formula  case  method  remark  result
interstitial O atom in the vicinity of the a-HfO$_2$/a-InGaZn$_4$O$_7$ interface  4.3 Å deep in the a-HfO$_2$ layer measured from interface 1, with bonds to 2 Hf and 1 O when charged +2, and to 3 Hf when charged -2  TASK  one site in one model; a metastable level in HSE06; not converged with the cell's size; the same calculation in HSE06 missed its lab check  transition level above valence band of amorphous InGaZn4O7 (0/-1) 1.51 eV
oxygen vacancy with incorporated nitrogen near the interface between amorphous Al$_2$O$_3$ and the amorphous InGaZn$_4$O$_7$ beneath it  6.4 Å deep in a-InGaZn$_4$O$_7$, measured from interface 1  TASK  one site in one model; one charge is only metastable; the glass itself may hold the carrier; includes a wider rearrangement of the stack; the same calculation in HSE06 missed its lab check  transition level above valence band of amorphous InGaZn4O7 (+4/+3) -0.53 eV